Computed values

DFT (PBEsol) predicts that YCoP2 (I-4m2, #119) has an elastic constant C13 of 96.55 GPa, an elastic constant C33 of 216.1 GPa, an elastic constant C44 of 97.97 GPa, a Poisson's ratio (Hill average) of 0.251, a longitudinal speed of sound in a polycrystal of 6.789 km/s and a transverse speed of sound in a polycrystal of 3.912 km/s. DFT (PBEsol) predicts that Sc2GeC (R3m) has an elastic constant C13 of 42.86 GPa, an elastic constant C33 of 225.7 GPa, an elastic constant C44 of 52.55 GPa, a Poisson's ratio (Hill average) of 0.241, a longitudinal speed of sound in a polycrystal of 6.575 km/s and a transverse speed of sound in a polycrystal of 3.841 km/s. hybrid DFT (HSE06) predicts that VMo3 (P4/mmm, #123) has an elastic constant C13 of 154.3 GPa, an elastic constant C33 of 510.3 GPa, an elastic constant C44 of 93.92 GPa, a Poisson's ratio (Hill average) of 0.308, a longitudinal speed of sound in a polycrystal of 6.739 km/s and a transverse speed of sound in a polycrystal of 3.552 km/s. DFT (PBEsol) predicts that YNi2Ga (R-3m) has an elastic constant C13 of 60.41 GPa, an elastic constant C33 of 121.8 GPa, an elastic constant C44 of 32.66 GPa, a Drude plasma energy (mean over directions) of 5.609 eV, a Drude plasma energy (in the basal plane) of 6.283 eV and a Drude plasma energy (along c) of 3.926 eV. HISS predicts that AuMgCu2 (P4/mmm) has an elastic constant C13 of 81.97 GPa, an elastic constant C33 of 133.4 GPa, an elastic constant C44 of 54.85 GPa, a Poisson's ratio (Hill average) of 0.323, a longitudinal speed of sound in a polycrystal of 4.003 km/s and a transverse speed of sound in a polycrystal of 2.048 km/s. DFT (PBEsol) predicts that ZrTiZn (I4mm, #107) has an elastic constant C13 of 102.1 GPa, an elastic constant C33 of 130.4 GPa, an elastic constant C44 of 81.63 GPa, a Poisson's ratio (Hill average) of 0.337, a longitudinal speed of sound in a polycrystal of 5.116 km/s and a transverse speed of sound in a polycrystal of 2.538 km/s. DFT (PBEsol) gives LiMgSb (P63mc) an elastic constant C13 of 16.63 GPa, an elastic constant C33 of 42.47 GPa, an elastic constant C44 of 15.16 GPa, a Poisson's ratio (Hill average) of 0.285, a longitudinal speed of sound in a polycrystal of 3.950 km/s and a transverse speed of sound in a polycrystal of 2.166 km/s. DFT (PBEsol) gives TiNbRu2 (P4/mmm, #123) an elastic constant C13 of 208.2 GPa, an elastic constant C33 of 320.2 GPa, an elastic constant C44 of 83.84 GPa, a Poisson's ratio (Hill average) of 0.363, a longitudinal speed of sound in a polycrystal of 5.977 km/s and a transverse speed of sound in a polycrystal of 2.773 km/s. HISS gives Cd2AsBr (I-42d, #122) an elastic constant C13 of 30.01 GPa, an elastic constant C33 of 53.26 GPa, an elastic constant C44 of 14.83 GPa and a Poisson's ratio (Hill average) of 0.360. HSEsol gives Ti2Rh2BiAs (P-4m2, #115) an elastic constant C13 of 136.7 GPa, an elastic constant C33 of 240.8 GPa, an elastic constant C44 of 63.54 GPa, a Poisson's ratio (Hill average) of 0.344, a longitudinal speed of sound in a polycrystal of 5.238 km/s and a transverse speed of sound in a polycrystal of 2.557 km/s. DFT (PBEsol) predicts that CdIn4P4Se (R3m) has an elastic constant C13 of 38.09 GPa, an elastic constant C33 of 116.3 GPa, an elastic constant C44 of 23.87 GPa, a Poisson's ratio (Hill average) of 0.307, a longitudinal speed of sound in a polycrystal of 4.510 km/s and a transverse speed of sound in a polycrystal of 2.380 km/s. rVV10 gives AgAlTe2 (P-4m2, #115) an elastic constant C13 of 37.41 GPa, an elastic constant C33 of 59.52 GPa, an elastic constant C44 of 18.42 GPa, a Poisson's ratio (Hill average) of 0.353, a longitudinal speed of sound in a polycrystal of 3.519 km/s and a transverse speed of sound in a polycrystal of 1.679 km/s. DFT (PBEsol) gives In2Ga5P7 (R3m, #160) an elastic constant C13 of 40.08 GPa, an elastic constant C33 of 160.9 GPa, an elastic constant C44 of 39.33 GPa, a Poisson's ratio (Hill average) of 0.259, a Vickers hardness (empirical estimate) of 6.745 GPa and a longitudinal speed of sound in a polycrystal of 5.606 km/s. BEEF-vdW predicts that InGa2P2As (I-4m2, #119) has an elastic constant C13 of 45.04 GPa, an elastic constant C33 of 101.5 GPa, an elastic constant C44 of 49.13 GPa, a Poisson's ratio (Hill average) of 0.244, a Vickers hardness (empirical estimate) of 5.896 GPa and a longitudinal speed of sound in a polycrystal of 5.042 km/s. DFT (PBEsol) gives SrCaTi2N4 (P4mm, #99) an elastic constant C13 of 79.34 GPa, an elastic constant C33 of 207.5 GPa, an elastic constant C44 of 50.77 GPa and a Poisson's ratio (Hill average) of 0.376. DFT (PBEsol) gives Ga4AlP2As3 (R3m, #160) an elastic constant C13 of 36.62 GPa, an elastic constant C33 of 154.0 GPa, an elastic constant C44 of 40.25 GPa, a Poisson's ratio (Hill average) of 0.249, a Vickers hardness (empirical estimate) of 6.907 GPa and a longitudinal speed of sound in a polycrystal of 5.489 km/s.